Relaxed structures from a DFT study of Mn substituting for Co at the coincidence interface of Si-terminated CoSi2(111) with N-terminated wurtzite AlN(000-1)

They can include metastable forms and reference structures, such as a clean host or a free molecule. Learned potentials proposed many of the starting structures, and made any amorphous part.

A periodic cell (Al52Co35MnN52Si72, net moment 2.8 μB), relaxed in r2SCAN with the first 53 atoms held:
212
Lattice="11.2757 0 0 -5.6379 9.765 0 -1.1469 0.1713 22.6088" pbc="T T T"
Co 1.336 0.037 0.411
Co 5.09 0.062 0.425
Co 3.143 3.246 0.444
Co -0.554 3.274 0.433
Co -2.417 6.636 0.377
Co 5.113 6.554 0.401
Co 3.284 9.759 0.373
Co 6.971 3.286 0.582
Si -0.534 5.492 1.172
Si 3.195 5.456 1.185
Si 1.358 8.713 1.197
Si 5.07 2.213 1.343
Si 8.859 2.172 1.307
Si 6.989 5.485 1.274
Si 5.119 8.709 1.316
Si -2.42 8.757 1.317
Si 1.305 2.182 1.351
N 0.176 6.709 19.482
N 4.488 2.232 19.63
N 7.559 2.936 19.614
N -0.649 3.712 19.625
N 2.351 4.533 19.625
N 5.415 5.24 19.62
N -2.798 5.924 19.609
N 3.19 7.514 19.621
N -2.012 8.928 19.637
N 0.988 9.7 19.614
N 9.715 0.719 19.677
N 1.488 1.466 19.693
N -5.023 8.213 19.681
Al 6.229 1.706 20.177
Al 4.09 4 20.186
Al 7.144 4.7 20.184
Al -1.04 5.482 20.207
Al 1.856 6.281 20.202
Al -0.272 8.388 20.196
Al 3.259 0.918 20.273
Al -1.973 2.517 20.271
Al 1.117 3.248 20.291
Al 4.889 6.96 20.266
Al -3.301 7.631 20.295
Al 2.716 9.279 20.291
Al 0.179 0.21 20.4
Si 0.177 4.501 22.486
Si -5.459 7.832 22.547
Si 2.111 7.807 22.468
Si -1.71 7.852 22.473
Si -1.66 1.294 22.553
Si 2.057 1.276 22.568
Si 5.848 1.311 22.583
Si 3.943 4.515 22.59
Si -3.594 4.557 22.588
Co 0.189 6.721 22.59
Si 8.866 0.026 2.749
Si -2.422 6.575 2.745
Si 1.349 6.559 2.716
Si 1.338 0.037 2.791
Si 5.089 0.048 2.775
Si -0.532 3.268 2.774
Si 3.202 3.265 2.799
Si 6.968 3.273 2.846
Si 5.095 6.563 2.754
Co -0.509 5.477 3.431
Co 3.199 5.472 3.453
Co 6.967 5.485 3.514
Co 1.338 8.713 3.474
Co 1.329 2.178 3.63
Co 5.075 2.18 3.629
Co 8.874 2.167 3.564
Co -2.42 8.734 3.576
Co 5.086 8.734 3.588
Si -2.403 4.385 4.176
Si 1.342 4.374 4.302
Si 5.079 4.391 4.288
Si -0.536 7.639 4.288
Si 3.204 7.632 4.32
Si -4.309 7.654 4.318
Si -0.542 1.113 4.427
Si 6.988 1.096 4.36
Si 3.196 1.107 4.46
Si -0.499 5.49 5.725
Si 3.196 5.472 5.745
Si 8.877 2.166 5.823
Si 6.947 5.523 5.761
Si 1.35 8.71 5.793
Si 1.341 2.146 5.92
Si 5.083 2.17 5.884
Si -2.425 8.73 5.855
Si 5.06 8.786 5.89
Co -2.427 4.427 6.416
Co 1.369 4.405 6.624
Co 5.08 4.418 6.618
Co -0.509 7.616 6.601
Co 3.167 7.613 6.627
Co -4.326 7.715 6.64
Co 7.049 1.103 6.755
Co -0.568 1.146 6.895
Co 3.172 1.056 6.896
Si 7.02 3.332 7.081
Si -0.568 3.396 7.107
Si -2.442 6.546 7.135
Si 5.065 6.587 7.137
Si -0.518 9.77 7.249
Si 3.201 3.272 7.271
Si 1.306 6.514 7.463
Si 3.216 9.648 7.566
Si -4.344 9.759 7.712
Si -2.414 4.146 8.711
Si 5.23 3.694 8.76
Si 1.461 4.281 8.913
Si 3.234 7.16 8.883
Si -0.684 7.316 8.863
Si -4.507 7.434 8.889
Si 6.867 0.524 8.957
Si -0.708 0.842 9.151
Co 7.161 2.727 9.236
Co 5.117 5.851 9.24
Co -0.497 3.135 9.291
Co 3.412 2.522 9.408
Co -2.604 6.262 9.35
Co -1.039 9.583 9.421
Co 1.347 6.377 9.992
Si 7.011 4.871 10.197
Mn 2.994 9.215 10.218
Si 5.46 1.787 10.341
Si 9.008 2.192 10.342
Si 3.633 4.528 10.348
Si -0.754 5.255 10.277
Co -4.852 9.472 10.284
Si 1.218 2.372 10.412
Si 4.975 7.661 10.511
Si -2.909 8.128 10.479
Si 0.523 8.466 10.518
Si 2.916 0.726 10.588
N 6.044 1.757 12.125
N 9.196 2.401 12.139
N 1.088 3.05 12.15
N 3.975 4.123 12.13
N 7.069 4.775 12.057
N -1.041 5.373 12.105
N 1.91 6.216 12.188
N 4.964 7.109 12.231
N -0.106 8.479 12.235
N 2.781 9.265 12.245
N 0.228 0.185 12.311
N -3.122 7.759 12.256
N 3.192 0.926 12.369
Al 7.447 2.984 12.642
Al -2.797 5.942 12.643
Al -0.68 3.599 12.667
Al 5.343 5.317 12.693
Al 0.232 6.68 12.742
Al 9.766 0.657 12.765
Al 4.381 2.318 12.795
Al 2.244 4.489 12.76
Al 3.157 7.497 12.757
Al -4.928 8.269 12.822
Al 1.089 9.818 12.804
Al 1.463 1.377 12.934
Al -1.845 8.99 12.87
N 7.523 2.972 14.571
N -0.684 3.675 14.584
N 5.371 5.238 14.606
N -2.845 5.945 14.572
N 0.165 6.713 14.646
N 9.737 0.712 14.673
N 4.482 2.263 14.677
N 2.312 4.454 14.653
N 3.211 7.483 14.665
N -4.981 8.209 14.709
N -1.948 8.977 14.726
N 1.046 9.774 14.68
N 1.483 1.452 14.781
Al 6.229 1.752 15.249
Al -2.005 2.457 15.213
Al 7.112 4.724 15.195
Al -1.125 5.431 15.187
Al 1.914 6.223 15.217
Al 4.953 6.987 15.246
Al 2.789 9.243 15.248
Al 0.178 0.192 15.303
Al 3.223 0.966 15.305
Al 1.032 3.207 15.281
Al 4.061 4.008 15.254
Al -3.257 7.693 15.257
Al -0.223 8.474 15.258
N 6.237 1.727 17.144
N -1.99 2.463 17.123
N 4.079 3.991 17.149
N 7.121 4.714 17.107
N -1.122 5.438 17.078
N 1.926 6.229 17.103
N 4.949 6.982 17.147
N -0.253 8.475 17.128
N 2.777 9.244 17.145
N 0.177 0.202 17.194
N 3.216 0.956 17.189
N 1.051 3.217 17.168
N -3.283 7.697 17.151
Al 0.178 6.707 17.632
Al 4.5 2.228 17.738
Al 7.558 2.961 17.717
Al -0.683 3.708 17.729
Al 2.338 4.495 17.731
Al 5.395 5.238 17.723
Al -2.832 5.949 17.713
Al 3.208 7.492 17.721
Al -1.991 8.953 17.739
Al 1.036 9.722 17.721
Al 9.72 0.713 17.769
Al 1.475 1.458 17.784
Al -5.018 8.218 17.773

A periodic cell (Al52Co35MnN52Si72, net moment 1.9 μB), relaxed in r2SCAN with the first 53 atoms held:
212
Lattice="11.2757 0 0 -5.6379 9.765 0 -1.1469 0.1713 22.6088" pbc="T T T"
Co 1.336 0.037 0.411
Co 5.09 0.062 0.425
Co 3.143 3.246 0.444
Co -0.554 3.274 0.433
Co -2.417 6.636 0.377
Co 5.113 6.554 0.401
Co 3.284 9.759 0.373
Co 6.971 3.286 0.582
Si -0.534 5.492 1.172
Si 3.195 5.456 1.185
Si 1.358 8.713 1.197
Si 5.07 2.213 1.343
Si 8.859 2.172 1.307
Si 6.989 5.485 1.274
Si 5.119 8.709 1.316
Si -2.42 8.757 1.317
Si 1.305 2.182 1.351
N 0.176 6.709 19.482
N 4.488 2.232 19.63
N 7.559 2.936 19.614
N -0.649 3.712 19.625
N 2.351 4.533 19.625
N 5.415 5.24 19.62
N -2.798 5.924 19.609
N 3.19 7.514 19.621
N -2.012 8.928 19.637
N 0.988 9.7 19.614
N 9.715 0.719 19.677
N 1.488 1.466 19.693
N -5.023 8.213 19.681
Al 6.229 1.706 20.177
Al 4.09 4 20.186
Al 7.144 4.7 20.184
Al -1.04 5.482 20.207
Al 1.856 6.281 20.202
Al -0.272 8.388 20.196
Al 3.259 0.918 20.273
Al -1.973 2.517 20.271
Al 1.117 3.248 20.291
Al 4.889 6.96 20.266
Al -3.301 7.631 20.295
Al 2.716 9.279 20.291
Al 0.179 0.21 20.4
Si 0.177 4.501 22.486
Si -5.459 7.832 22.547
Si 2.111 7.807 22.468
Si -1.71 7.852 22.473
Si -1.66 1.294 22.553
Si 2.057 1.276 22.568
Si 5.848 1.311 22.583
Si 3.943 4.515 22.59
Si -3.594 4.557 22.588
Co 0.189 6.721 22.59
Si 8.87 0.029 2.748
Si -2.422 6.577 2.745
Si 1.347 6.564 2.713
Si 1.345 0.037 2.787
Si 5.086 0.052 2.774
Si -0.532 3.27 2.775
Si 3.202 3.262 2.8
Si 6.971 3.276 2.848
Si 5.1 6.567 2.754
Co -0.509 5.482 3.432
Co 3.199 5.474 3.438
Co 6.969 5.489 3.519
Co 1.335 8.721 3.47
Co 1.328 2.175 3.635
Co 5.079 2.182 3.631
Co 8.876 2.168 3.57
Co -2.415 8.732 3.583
Co 5.098 8.741 3.583
Si -2.401 4.388 4.18
Si 1.345 4.377 4.286
Si 5.077 4.397 4.282
Si -0.53 7.641 4.295
Si 3.208 7.637 4.288
Si -4.304 7.659 4.334
Si -0.541 1.113 4.437
Si 6.991 1.103 4.367
Si 3.198 1.105 4.464
Si -0.494 5.489 5.727
Si 3.194 5.485 5.729
Si 8.883 2.172 5.831
Si 6.952 5.527 5.768
Si 1.35 8.728 5.784
Si 1.335 2.127 5.931
Si 5.088 2.17 5.886
Si -2.413 8.725 5.865
Si 5.087 8.793 5.886
Co -2.418 4.426 6.421
Co 1.375 4.394 6.593
Co 5.066 4.428 6.605
Co -0.489 7.62 6.618
Co 3.181 7.639 6.567
Co -4.313 7.712 6.671
Co 7.058 1.116 6.787
Co 3.179 1.044 6.896
Co -0.578 1.131 6.947
Si -0.554 3.392 7.122
Si 7.008 3.351 7.079
Si -2.424 6.544 7.144
Si 5.067 6.593 7.138
Si 3.207 3.26 7.252
Si -0.498 9.783 7.268
Si 1.339 6.498 7.434
Si 3.208 9.649 7.533
Si -4.339 9.758 7.753
Si -2.427 4.146 8.718
Si 5.203 3.741 8.761
Si 3.232 7.329 8.791
Si 1.451 4.175 8.87
Si -0.665 7.31 8.893
Si -4.53 7.415 8.931
Si 6.945 0.554 9.011
Si -0.766 0.763 9.209
Co 7.133 2.768 9.228
Co -0.536 3.072 9.294
Co 5.029 5.913 9.261
Co 3.41 2.497 9.389
Co -2.596 6.269 9.356
Co -0.999 9.579 9.429
Mn 1.572 6.269 10.144
Si 6.977 4.906 10.181
Co 2.908 9.124 10.154
Si 5.452 1.798 10.333
Si 8.938 2.132 10.331
Si -0.766 5.22 10.272
Co -4.801 9.499 10.27
Si 1.202 2.317 10.408
Si 3.601 4.478 10.376
Si 4.909 7.77 10.511
Si -2.9 8.13 10.486
Si 0.595 8.491 10.518
Si 2.951 0.719 10.598
N 7.053 4.786 12.046
N 6.037 1.757 12.12
N 9.168 2.38 12.118
N 1.081 3.034 12.143
N -1.048 5.364 12.104
N 3.976 4.098 12.155
N 1.9 6.2 12.207
N 4.949 7.132 12.214
N -0.093 8.476 12.229
N 2.763 9.256 12.248
N 0.227 0.18 12.304
N -3.118 7.756 12.262
N 3.201 0.924 12.38
Al 7.432 2.989 12.634
Al -2.805 5.938 12.641
Al 9.75 0.637 12.743
Al -0.693 3.578 12.651
Al 5.327 5.329 12.682
Al 4.388 2.311 12.813
Al 2.241 4.462 12.772
Al 0.213 6.679 12.76
Al 3.15 7.511 12.759
Al -4.928 8.265 12.819
Al 1.091 9.822 12.81
Al 1.463 1.367 12.934
Al -1.836 8.986 12.869
N 7.517 2.972 14.566
N -0.691 3.666 14.573
N 5.365 5.241 14.6
N -2.849 5.941 14.571
N 9.734 0.706 14.663
N 4.482 2.258 14.69
N 2.305 4.447 14.66
N 0.16 6.708 14.653
N 3.205 7.477 14.667
N -4.983 8.206 14.706
N -1.947 8.972 14.726
N 1.042 9.773 14.687
N 1.481 1.446 14.78
Al -2.011 2.449 15.205
Al 7.105 4.723 15.192
Al -1.131 5.422 15.186
Al 1.911 6.218 15.222
Al 4.949 6.986 15.245
Al 2.787 9.24 15.246
Al 0.173 0.188 15.299
Al 3.222 0.96 15.307
Al 6.228 1.751 15.254
Al 1.024 3.199 15.281
Al 4.059 4.007 15.255
Al -3.259 7.69 15.254
Al -0.225 8.473 15.263
N 6.237 1.726 17.148
N -1.992 2.46 17.118
N 4.077 3.99 17.15
N 7.118 4.713 17.105
N -1.124 5.433 17.077
N 1.923 6.227 17.105
N 4.948 6.981 17.147
N -3.285 7.695 17.15
N -0.254 8.472 17.132
N 2.776 9.242 17.144
N 0.175 0.2 17.192
N 3.214 0.953 17.191
N 1.048 3.214 17.167
Al 0.175 6.704 17.632
Al 4.499 2.227 17.738
Al 7.557 2.96 17.716
Al -0.686 3.705 17.728
Al 2.336 4.492 17.73
Al 5.393 5.237 17.723
Al -2.835 5.947 17.712
Al 3.206 7.49 17.72
Al -1.993 8.95 17.74
Al 1.035 9.72 17.721
Al 9.719 0.711 17.768
Al 1.473 1.455 17.783
Al -5.019 8.216 17.772

A periodic cell (Al52Co35MnN52Si72, net moment 3.6 μB), relaxed in r2SCAN with the first 53 atoms held:
212
Lattice="11.2757 0 0 -5.6379 9.765 0 -1.1469 0.1713 22.6088" pbc="T T T"
Co 1.336 0.037 0.411
Co 5.09 0.062 0.425
Co 3.143 3.246 0.444
Co -0.554 3.274 0.433
Co -2.417 6.636 0.377
Co 5.113 6.554 0.401
Co 3.284 9.759 0.373
Co 6.971 3.286 0.582
Si -0.534 5.492 1.172
Si 3.195 5.456 1.185
Si 1.358 8.713 1.197
Si 5.07 2.213 1.343
Si 8.859 2.172 1.307
Si 6.989 5.485 1.274
Si 5.119 8.709 1.316
Si -2.42 8.757 1.317
Si 1.305 2.182 1.351
N 0.176 6.709 19.482
N 4.488 2.232 19.63
N 7.559 2.936 19.614
N -0.649 3.712 19.625
N 2.351 4.533 19.625
N 5.415 5.24 19.62
N -2.798 5.924 19.609
N 3.19 7.514 19.621
N -2.012 8.928 19.637
N 0.988 9.7 19.614
N 9.715 0.719 19.677
N 1.488 1.466 19.693
N -5.023 8.213 19.681
Al 6.229 1.706 20.177
Al 4.09 4 20.186
Al 7.144 4.7 20.184
Al -1.04 5.482 20.207
Al 1.856 6.281 20.202
Al -0.272 8.388 20.196
Al 3.259 0.918 20.273
Al -1.973 2.517 20.271
Al 1.117 3.248 20.291
Al 4.889 6.96 20.266
Al -3.301 7.631 20.295
Al 2.716 9.279 20.291
Al 0.179 0.21 20.4
Si 0.177 4.501 22.486
Si -5.459 7.832 22.547
Si 2.111 7.807 22.468
Si -1.71 7.852 22.473
Si -1.66 1.294 22.553
Si 2.057 1.276 22.568
Si 5.848 1.311 22.583
Si 3.943 4.515 22.59
Si -3.594 4.557 22.588
Co 0.189 6.721 22.59
Si 8.862 0.028 2.747
Si -2.422 6.573 2.745
Si 1.345 6.56 2.717
Si 1.339 0.035 2.79
Si 5.086 0.049 2.774
Si -0.537 3.268 2.774
Si 3.201 3.262 2.798
Si 6.965 3.274 2.845
Si 5.094 6.558 2.751
Co -0.513 5.476 3.433
Co 3.196 5.468 3.444
Co 6.967 5.481 3.516
Co 1.332 8.717 3.473
Co 1.327 2.175 3.627
Co 5.074 2.18 3.633
Co 8.864 2.169 3.563
Co -2.419 8.732 3.581
Co 5.086 8.729 3.574
Si -2.405 4.383 4.191
Si 1.339 4.371 4.296
Si 5.075 4.391 4.287
Si -4.309 7.649 4.306
Si -0.537 7.635 4.296
Si 3.199 7.627 4.301
Si -0.551 1.109 4.407
Si 6.982 1.099 4.369
Si 3.196 1.105 4.459
Si -0.505 5.481 5.727
Si 3.191 5.466 5.734
Si 8.863 2.175 5.817
Si 6.953 5.512 5.763
Si 1.338 8.717 5.786
Si 1.33 2.142 5.916
Si 5.083 2.167 5.893
Si -2.416 8.727 5.864
Si 5.059 8.77 5.859
Co -2.419 4.419 6.443
Co 1.361 4.397 6.615
Co 5.073 4.422 6.614
Co -0.497 7.607 6.618
Co 3.159 7.611 6.595
Co -4.327 7.697 6.618
Co -0.6 1.132 6.844
Co 7.043 1.105 6.793
Co 3.178 1.059 6.884
Si 7.008 3.341 7.089
Si -0.559 3.38 7.132
Si -2.444 6.549 7.143
Si 5.057 6.589 7.123
Si 3.2 3.274 7.264
Si -0.512 9.767 7.284
Si 1.324 6.497 7.44
Si 3.191 9.632 7.509
Si -4.37 9.752 7.603
Si -2.406 4.14 8.734
Si 5.215 3.727 8.776
Si 3.216 7.259 8.838
Si 1.449 4.276 8.89
Si -0.644 7.31 8.878
Si -4.487 7.393 8.886
Si 6.954 0.537 9.026
Si -0.801 0.834 9.061
Co 7.151 2.757 9.237
Co 5.089 5.883 9.23
Co -0.496 3.101 9.329
Co 3.409 2.567 9.413
Co -2.559 6.263 9.358
Co -0.961 9.547 9.461
Co 1.486 6.302 10.075
Co 3.011 9.14 10.13
Si 7.006 4.899 10.184
Si 5.463 1.797 10.338
Si 8.966 2.151 10.334
Si -0.72 5.244 10.283
Si 1.292 2.436 10.435
Si 3.584 4.582 10.356
Mn -4.936 9.578 10.394
Si 4.915 7.634 10.526
Si -2.874 8.157 10.454
Si 0.656 8.425 10.514
Si 3.016 0.774 10.607
N 6.052 1.769 12.126
N 9.196 2.386 12.121
N 3.979 4.131 12.138
N 7.069 4.789 12.05
N -1.03 5.378 12.106
N 1.111 3.07 12.172
N 1.913 6.213 12.213
N 4.954 7.106 12.25
N -3.126 7.777 12.238
N -0.071 8.475 12.216
N 2.776 9.26 12.242
N 0.232 0.186 12.32
N 3.221 0.937 12.393
Al 7.451 2.993 12.634
Al -2.793 5.954 12.627
Al -0.675 3.596 12.658
Al 5.342 5.316 12.701
Al 9.747 0.646 12.758
Al 4.401 2.336 12.807
Al 2.26 4.495 12.788
Al 0.237 6.683 12.756
Al 3.149 7.513 12.765
Al -4.932 8.25 12.847
Al 1.1 9.827 12.803
Al 1.482 1.386 12.935
Al -1.821 8.988 12.857
N 7.53 2.978 14.566
N -0.682 3.674 14.577
N 5.376 5.241 14.613
N -2.842 5.952 14.562
N 9.74 0.713 14.67
N 4.49 2.27 14.687
N 2.319 4.458 14.674
N 0.168 6.715 14.654
N 3.212 7.486 14.675
N -4.978 8.212 14.718
N -1.94 8.975 14.716
N 1.048 9.779 14.682
N 1.487 1.452 14.78
Al -2.002 2.458 15.211
Al 7.119 4.729 15.194
Al -1.123 5.432 15.184
Al 1.917 6.227 15.228
Al 0.179 0.197 15.306
Al 3.232 0.966 15.301
Al 6.236 1.758 15.251
Al 1.034 3.208 15.283
Al 4.067 4.012 15.266
Al 4.952 6.988 15.253
Al -3.248 7.696 15.258
Al -0.218 8.478 15.261
Al 2.791 9.246 15.25
N 6.241 1.73 17.145
N -1.988 2.464 17.121
N 7.125 4.716 17.106
N -1.121 5.438 17.076
N 1.927 6.232 17.11
N -0.251 8.477 17.13
N 2.779 9.246 17.147
N 0.179 0.204 17.195
N 3.219 0.956 17.186
N 1.052 3.217 17.169
N 4.082 3.993 17.157
N 4.952 6.984 17.151
N -3.28 7.699 17.15
Al 0.178 6.708 17.633
Al 4.503 2.229 17.739
Al 7.561 2.963 17.717
Al -0.682 3.709 17.729
Al 2.339 4.496 17.733
Al 5.399 5.239 17.725
Al -2.83 5.95 17.714
Al 3.209 7.494 17.723
Al -1.989 8.954 17.741
Al 1.038 9.724 17.722
Al 9.722 0.715 17.77
Al 1.478 1.459 17.785
Al -5.015 8.219 17.774

A periodic cell (Al52Co35MnN52Si72), relaxed in r2SCAN with the first 53 atoms held:
212
Lattice="11.2757 0 0 -5.6379 9.765 0 -1.1469 0.1713 22.6088" pbc="T T T"
Co 1.336 0.037 0.411
Co 5.09 0.062 0.425
Co 3.143 3.246 0.444
Co -0.554 3.274 0.433
Co -2.417 6.636 0.377
Co 5.113 6.554 0.401
Co 3.284 9.759 0.373
Co 6.971 3.286 0.582
Si -0.534 5.492 1.172
Si 3.195 5.456 1.185
Si 1.358 8.713 1.197
Si 5.07 2.213 1.343
Si 8.859 2.172 1.307
Si 6.989 5.485 1.274
Si 5.119 8.709 1.316
Si -2.42 8.757 1.317
Si 1.305 2.182 1.351
N 0.176 6.709 19.482
N 4.488 2.232 19.63
N 7.559 2.936 19.614
N -0.649 3.712 19.625
N 2.351 4.533 19.625
N 5.415 5.24 19.62
N -2.798 5.924 19.609
N 3.19 7.514 19.621
N -2.012 8.928 19.637
N 0.988 9.7 19.614
N 9.715 0.719 19.677
N 1.488 1.466 19.693
N -5.023 8.213 19.681
Al 6.229 1.706 20.177
Al 4.09 4 20.186
Al 7.144 4.7 20.184
Al -1.04 5.482 20.207
Al 1.856 6.281 20.202
Al -0.272 8.388 20.196
Al 3.259 0.918 20.273
Al -1.973 2.517 20.271
Al 1.117 3.248 20.291
Al 4.889 6.96 20.266
Al -3.301 7.631 20.295
Al 2.716 9.279 20.291
Al 0.179 0.21 20.4
Si 0.177 4.501 22.486
Si -5.459 7.832 22.547
Si 2.111 7.807 22.468
Si -1.71 7.852 22.473
Si -1.66 1.294 22.553
Si 2.057 1.276 22.568
Si 5.848 1.311 22.583
Si 3.943 4.515 22.59
Si -3.594 4.557 22.588
Co 0.189 6.721 22.59
Si 1.341 6.536 2.714
Si 5.086 0.023 2.773
Si -0.541 3.244 2.775
Si 3.201 3.239 2.796
Si 6.978 3.258 2.848
Si -2.416 6.548 2.751
Si 5.102 6.527 2.754
Si -4.305 9.773 2.786
Si 3.242 9.772 2.752
Co -0.512 5.438 3.45
Co 3.186 5.442 3.455
Co 6.987 5.46 3.537
Co 1.348 8.692 3.464
Co 1.327 2.15 3.616
Co 5.081 2.153 3.619
Co 8.869 2.152 3.568
Co -2.431 8.709 3.583
Co 5.099 8.679 3.583
Si -2.398 4.348 4.264
Si 1.338 4.335 4.32
Si 5.075 4.369 4.254
Si -0.526 7.609 4.255
Si 3.203 7.598 4.319
Si -0.561 1.057 4.41
Si 3.202 1.082 4.44
Si 6.99 1.067 4.358
Si -4.301 7.618 4.363
Si -0.479 5.408 5.749
Si 1.306 2.107 5.848
Si 8.879 2.11 5.822
Si 3.169 5.415 5.763
Si 6.991 5.449 5.78
Si 1.36 8.685 5.784
Si 5.09 2.113 5.872
Si -2.424 8.705 5.862
Si 5.066 8.678 5.871
Co 5.098 4.382 6.542
Co -0.488 7.57 6.521
Co -2.376 4.337 6.574
Co 3.156 7.548 6.624
Co 1.353 4.298 6.687
Co -0.612 1.015 6.795
Co 7.04 1.054 6.767
Co -4.29 7.603 6.757
Co 3.179 1.052 6.856
Si 7.002 3.276 7.074
Si -2.348 6.499 7.092
Si 5.036 6.515 7.172
Si 3.259 3.247 7.268
Si -0.578 3.261 7.278
Si -0.528 9.705 7.273
Si 1.276 6.476 7.429
Si 3.196 9.577 7.571
Si -4.322 9.7 7.605
Mn 1.175 2.175 8.25
Si 5.277 3.824 8.725
Si -0.772 7.492 8.784
Si -2.281 4.167 8.911
Si 1.56 4.397 8.949
Si 3.14 7.244 8.906
Si 6.919 0.573 9.011
Si -4.629 7.666 9.013
Si -0.734 1.008 9.075
Co 7.198 2.826 9.247
Co 5.116 5.998 9.343
Co -2.767 6.393 9.274
Co 3.472 2.634 9.441
Co -1.004 9.675 9.46
Co 1.14 6.439 9.88
Si 6.991 4.926 10.216
Co 2.752 9.083 10.218
Co -4.78 9.766 10.219
Si 5.49 1.884 10.343
Si 8.876 1.951 10.311
Si -0.909 5.527 10.302
Si 1.334 2.456 10.419
Si 3.759 4.566 10.411
Si -2.877 8.273 10.438
Si 4.823 7.946 10.512
Si 0.514 8.525 10.534
Si 3.034 0.845 10.651
N 6.058 1.827 12.132
N 9.2 2.411 12.053
N 1.036 3.128 12.077
N 7.07 4.838 12.066
N -1.102 5.449 12.114
N 3.994 4.185 12.18
N 1.894 6.256 12.2
N 4.958 7.226 12.2
N -3.132 7.847 12.219
N 0.227 0.256 12.266
N -0.121 8.529 12.254
N 2.75 9.303 12.276
N 3.219 1.008 12.431
Al 7.462 3.037 12.627
Al -0.728 3.655 12.638
Al 9.753 0.679 12.744
Al 5.347 5.42 12.69
Al -2.833 6.032 12.662
Al 0.225 6.732 12.747
Al 3.135 7.549 12.747
Al 6.716 0.103 12.811
Al 4.418 2.385 12.837
Al 2.236 4.548 12.754
Al -4.925 8.344 12.811
Al 1.453 1.441 12.909
Al -1.848 9.044 12.884
N 7.533 3.013 14.559
N -0.696 3.714 14.553
N 2.305 4.481 14.645
N 5.372 5.295 14.602
N -2.859 6.001 14.578
N 9.736 0.748 14.658
N 4.495 2.311 14.706
N 0.156 6.748 14.651
N 3.208 7.514 14.665
N -4.983 8.263 14.697
N -1.956 9.015 14.736
N 1.037 9.814 14.691
N 1.473 1.503 14.759
Al -2.005 2.488 15.208
Al 7.108 4.764 15.193
Al -1.135 5.471 15.182
Al 1.909 6.257 15.21
Al 4.95 7.036 15.246
Al 2.785 9.275 15.239
Al 0.174 0.238 15.299
Al 3.219 1.01 15.298
Al 6.238 1.79 15.259
Al 1.02 3.246 15.277
Al 4.061 4.057 15.257
Al -3.266 7.741 15.267
Al -0.229 8.51 15.263
N 6.24 1.75 17.15
N -1.99 2.484 17.117
N 4.076 4.018 17.15
N 7.119 4.734 17.104
N -1.127 5.455 17.073
N 1.923 6.248 17.098
N 4.95 7.008 17.146
N -0.256 8.495 17.132
N 2.777 9.265 17.14
N 0.176 0.227 17.189
N 3.21 0.98 17.184
N 1.045 3.24 17.162
N -3.289 7.72 17.156
Al 0.175 6.725 17.63
Al 4.499 2.25 17.736
Al 7.559 2.98 17.719
Al -0.687 3.727 17.73
Al 2.335 4.516 17.731
Al 5.394 5.261 17.724
Al -2.836 5.968 17.714
Al 3.206 7.511 17.718
Al -1.994 8.975 17.74
Al 1.036 9.739 17.721
Al 9.718 0.731 17.768
Al 1.473 1.48 17.785
Al -5.021 8.241 17.777
